DFT results

ωB97X-D3(BJ) run on gaseous InMe2(nPr)⁺, doublet, cation of: dimethyl(propyl)indium finished: zero-point energy = 4.455 eV
ωB97X-D3(BJ) run on gaseous InH2Me, name: dihydrido(methyl)indium finished: zero-point energy = 1.279 eV, lowest harmonic wavenumber = 22 cm-1, highest harmonic wavenumber = 3166 cm-1
ωB97X-D3(BJ) run on gaseous AlF2Br, name: bromodifluoroaluminium finished: zero-point energy = 0.174 eV
ωB97X-D3(BJ) run on gaseous NiCl⁻, triplet, anion of: nickel monochloride (remark: a ground state's spin is unsure) finished: zero-point energy = 0.016 eV, harmonic wavenumber = 265 cm-1